Computed values

crystal & symmetry & case & theory & remark & result & measured \\
\hline
TiSi$_{2}$C$_{3}$ & P6$_{3}$mc & carbon-site nitrogen (N$_\text{C}$) (next to 4 Si), 16.7% N doping & hybrid DFT (HSE06) & doubtful & calculated largest spacing between adjacent energy levels near the Fermi level 0.943 eV; net spin magnetic moment per cell 0.059 μ_B; maximum site-projected spin moment 0.182 μ_B & - \\
TiSi$_{2}$(010) slab & Immm & thickness t = 11.9 Å & DFT-PBE & - & density of states at the Fermi level 0.449 states/eV per atom & - \\
NiFe & Cmmm & (010) surface, 5.4 Å film & DFT-PBE & - & magnetic moment 1.79 μB per atom & - \\
Al$_{6}$As$_{2}$PSb$_{3}$ & P31m & - & DFT-PBEsol & doubtful: the gap is so narrow that the bands may be inverted & hole conductivity effective mass (directional harmonic mean) 0.239 m₀ & - \\
Rb$_{2}$PtC$_{2}$(11-20) slab & P-3m1 & thickness t = 8.2 Å & HSE06@PBE & - & ionization potential (IP) 3.06 eV & - \\
Ga3AlAs3Sb & P3m1 & (11-20) surface, 6.2 Å film & DFT-PBE & - & conduction band minimum below the vacuum level 4.49 eV & - \\
In3Al3P5As & P1 & - & DFT-PBE & - & atomic volume 23.9 Å3/atom & - \\
InGa$_{2}$P$_{3}$(010) slab & Imm2 & thickness t = 11.8 Å & DFT-PBE & doubtful: it includes the strain energy of another functional's geometry & surface energy 0.70 J m-2 & - \\
MnNi$_{2}$ & - & (110) slab, ~8 Å thick, outermost Ni replaced by Li & DFT-PBE & - & N(E) within ~0.2 eV of E$_{F}$ 0.706 states/eV per atom; spin polarization around the Fermi energy -38.54 %; maximum site-projected spin moment 3.621 μ_B & - \\
Zn$_{4}$Si$_{3}$GeN$_{8}$ & P1 & - & PBE+D3(BJ) & - & average electron effective mass 0.31 m₀ & - \\
Hf$_{2}$ZrTa$_{3}$N$_{6}$ & P3m1 & nitrogen-site oxygen (O$_\text{N}$) (site 6 of 6), on 1 of 24 sublattice sites & SevenNet-l3i5 (machine-learned potential) & - & substitution energy E$_{sub}$ -0.68 eV & - \\
θ-Al2O3 & C2/m & - & MACE-MPA-0 (machine-learned potential) & - & formation energy from the elements -3.16 eV atom⁻¹ & Al2O3 (rhombohedral, R-3c): formation enthalpy -1675.7 kJ/mol (298 K) \\
ScCd$_{3}$ & - & (0001) slab, ~7 Å thick & DFT-PBEsol & - & work function 4.07 eV & - \\
HfTaC$_{2}$ & P4/mmm & carbon-site fluorine (F$_\text{C}$) (next to 2 Hf and 4 Ta), on 1 of 16 sublattice sites & DFT (r2SCAN) & - & N(E) within ~0.4 eV of E$_{F}$ 0.267 states/eV per atom & - \\
CuPt-ordered In2SbAs & R3m & (11-20) surface, 6.7 Å film & DFT-PBEsol & - & surface energy 0.49 J m-2 & - \\
Mg$_{2}$GeSiN$_{4}$ & I-4 & neutral silicon vacancy defect (v$_\text{Si}$), 40-atom simulation cell & DFT (r2SCAN) & doubtful & maximum site-projected spin moment 0.585 μ_B & - \\
Ni$_{4}$As$_{3}$Bi(100) slab & Imm2 & thickness t = 3.7 Å & DFT (r2SCAN) & - & N(E) within ~0.2 eV of E$_{F}$ 0.475 states/eV per atom & - \\
MgCdSSe(11-20) slab & P3m1 & thickness t = 12.5 Å & DFT-PBEsol & - & surface energy 0.42 J m-2 & - \\
tetradymite Bi$_{2}$Te$_{2}$S & - & atomically thin sheet, thickness 1 layer & PBE+D3(BJ) & - & cleavage energy E$_{cl}$ 0.42 J m-2 & - \\
AlAs(110) slab & - & thickness t = 8.1 Å & DFT-PBE & - & nearest-neighbor distance averaged over all atoms 2.457 Å; slab thickness between the outermost nuclei 6.567 Å; closest atom–atom distance 2.446 Å & - \\
zinc-blende Si$_{0.5}$Ge$_{0.5}$(110) slab & - & 5.9 Å layer with hydrogen surface passivation & DFT-PBE & - & conduction band minimum below the vacuum level 3.20 eV & - \\
ordered In$_{0.5}$Ga$_{0.5}$N & Pmc2$_{1}$ & - & DFT-PBE & - & a-axis length 3.376 Å; unit-cell parameter b 5.904 Å; lattice parameter c 5.506 Å & - \\
InAs & - & (110) slab, ~13 Å thick, outermost As replaced by Sb & DFT-PBEsol & - & ionization potential (IP) 4.49 eV & - \\
MnFeNi & P3m1 & neutral Mn-on-Fe antisite, 27-atom cell & DFT-PBEsol & doubtful & net spin magnetic moment per cell 0.323 μ_B & - \\
ordered Hf$_{0.5}$Zr$_{0.5}$S$_{2}$ & C2/m & atomically thin sheet, 3 ML & optB88-vdW & - & ionization potential (IP) 6.74 eV & - \\
ScZnAlO$_{4}$(11-20) slab & R3m & thickness t = 8.0 Å & MACE-MPA-0 (machine-learned potential) & - & surface energy 1.12 J m-2 & - \\
Cd$_{3}$Zn$_{3}$TeS$_{2}$Se$_{3}$(10-10) slab & P31m & thickness t = 18.9 Å & DFT (r2SCAN) & - & surface energy 0.35 J m-2 & - \\
GaAs & - & (10-10) film, about 10 Å thick, with Sb for the outermost As & DFT-PBEsol & - & conduction band minimum below the vacuum level 3.95 eV & - \\
GeSiCSn & P3m1 & neutral tin-on-germanium antisite defect (Sn$_\text{Ge}$), 36-atom simulation cell & AM05 & - & N(E) within ~0.4 eV of E$_{F}$ 0.108 states/eV per atom & - \\
ordered InSe$_{0.5}$S$_{0.5}$ & R3m & atomically thin sheet, 2 ML & r2SCAN+D3(BJ) & doubtful & hole conductivity effective mass (directional harmonic mean) 2.961 m₀ & - \\
BaAl$_{4}$(100) slab & I4/mmm & thickness t = 11.3 Å & DFT-PBEsol & - & work function 3.52 eV & - \\
Sn8Se3S5 & Cm & - & DFT (r2SCAN) & doubtful: it includes the strain energy of another functional's geometry & formation energy from the elements -0.46 eV atom⁻¹ & - \\